Relaxed structures from a DFT study of the aqueous cleavage of the Si-As bond of SiF3-AsH2 (a cluster model of arsenic-doped silicon) by HF; 3 further explicit waters

They can include metastable forms and fragments. Learned potentials proposed many of the starting structures.

The reactants' complex (1 As, 4 F, 9 H, 3 O and 1 Si atoms, singlet), relaxed in B3LYP-D4 in a continuum of water:
18
pbc="F F F"
F 1.985 0.447 -3.012
Si 1.029 0.66 -1.718
F -0.056 1.689 -2.306
F 0.33 -0.785 -1.638
As 2.442 1.245 0.058
F -1.119 -2.666 1.541
O -2.685 -0.979 -0.055
O 0.358 -0.838 2.118
O -0.674 0.825 0.282
H 3.374 1.989 -0.893
H 1.619 2.485 0.374
H -0.461 -1.929 1.795
H -2.236 -1.695 0.44
H -2.764 -1.313 -0.962
H 1.284 -1 1.873
H 0.049 -0.118 1.502
H -0.997 1.71 0.512
H -1.477 0.274 0.09

The products' complex (1 As, 4 F, 9 H, 3 O and 1 Si atoms, singlet), relaxed in B3LYP-D4 in a continuum of water:
18
pbc="F F F"
F 0.906 -1.267 1.118
Si 0.902 0.194 1.983
F -0.693 0.007 2.267
F 0.903 1.641 2.847
As -2.46 0.725 -0.947
F 1.935 -0.462 3.062
O 1.458 0.976 0.605
O 0.729 0.355 -1.765
O 1.131 -2.121 -1.474
H -2.771 1.761 0.121
H -3.053 -0.437 -0.167
H 1.045 -2.069 -0.5
H 1.065 0.646 -0.837
H 1.603 1.93 0.712
H -0.255 0.502 -1.728
H 0.868 -0.678 -1.771
H 0.407 -2.696 -1.771
H -3.72 0.992 -1.754

An intermediate (1 As, 4 F, 9 H, 3 O and 1 Si atoms, singlet), relaxed in B3LYP-D4 in a continuum of water:
18
pbc="F F F"
F -0.34 3.442 0.184
Si -0.772 1.896 -0.141
F -2.207 2.41 -0.871
F -0.211 1.379 -1.608
As -1.889 0.384 1.309
F 0.752 1.375 0.555
O 1.68 -1.028 0.156
O 1.378 -0.836 -2.365
O -0.154 -2.614 0.953
H -1.213 0.893 2.572
H -3.152 1.204 1.503
H 1.377 -0.114 0.419
H 0.966 -1.692 0.502
H 1.627 -1.025 -0.876
H 2.187 -0.623 -2.858
H 0.852 -0.013 -2.36
H -0.911 -2.015 1.113
H 0.031 -3.024 1.814

The products' complex (1 As, 4 F, 9 H, 3 O and 1 Si atoms, singlet), relaxed in B3LYP-D4 in a continuum of water:
18
pbc="F F F"
F 1.389 2.138 -1.272
Si 1.781 0.665 -0.588
F 2.04 1.368 0.855
F 3.062 0.513 -1.579
As -0.44 -0.927 2.769
F 2.061 -0.847 0.059
O 0.228 0.11 -1.055
O -1.52 1.504 -2.25
O -0.71 -2.135 -0.428
H -0.572 0.585 2.65
H 0.958 -0.862 3.368
H -1.615 -2.247 -0.762
H -0.473 0.703 -1.534
H -0.153 -0.835 -0.816
H -2.352 1.008 -2.33
H -1.753 2.308 -1.757
H -0.8 -2.062 0.547
H -1.133 -0.987 4.124

An intermediate (1 As, 4 F, 9 H, 3 O and 1 Si atoms, singlet), relaxed in B3LYP-D4 in a continuum of water:
18
pbc="F F F"
F -0.017 1.465 2.781
Si 0.171 0.741 1.354
F 0.719 1.605 0.109
F 1.652 0.119 1.726
As -2.141 1.702 0.754
F -0.5 -0.705 1.12
O 2.52 -2.032 0.07
O 1.124 -0.921 -2.045
O -1.614 -1.276 -1.906
H -2.292 3.191 0.879
H -3.298 1.201 1.569
H 2.405 -1.354 0.76
H -0.637 -1.136 -1.911
H 3.478 -2.081 -0.074
H -2.62 1.461 -0.648
H 1.645 -1.315 -1.304
H 1.345 0.023 -2.028
H -1.939 -0.689 -1.208

An intermediate (1 As, 4 F, 9 H, 3 O and 1 Si atoms, singlet), relaxed in B3LYP-D4 in a continuum of water:
18
pbc="F F F"
F -0.225 -2.138 2.4
Si 0.592 -0.774 2.036
F 2.138 -1.008 1.574
F 1.015 -0.515 3.634
As -0.62 1.243 1.779
F -2.308 -1 -0.764
O 1.193 0.266 -1.743
O -1.47 0.695 -2.257
O 0.184 -1.276 0.184
H 0.334 2.054 2.644
H 0.063 1.628 0.477
H -1.994 -0.256 -1.404
H 1.715 1.021 -1.424
H 1.733 -0.151 -2.434
H -1.725 1.586 -1.969
H -0.488 0.647 -2.146
H -0.773 -1.293 -0.067
H 0.635 -0.729 -0.521

An intermediate (1 As, 4 F, 9 H, 3 O and 1 Si atoms, singlet), relaxed in B3LYP-D4 in a continuum of water:
18
pbc="F F F"
F -0.851 0.643 1.444
Si -0.81 0.991 -0.222
F -0.929 -0.702 -0.63
F -2.48 1.075 -0.338
As 1.632 0.866 -0.37
F -0.733 2.661 0.027
O 0.433 -2.546 0.517
O -0.911 1.335 -2.221
O 0.699 -1.246 2.579
H 1.726 -0.124 -1.527
H 1.827 2.071 -1.286
H 1.613 -0.933 2.683
H -0.11 -3.34 0.671
H -0.118 -1.899 -0.02
H -0.108 1.742 -2.592
H 0.6 -2.034 1.473
H -1.659 1.894 -2.496
H 0.177 -0.455 2.308
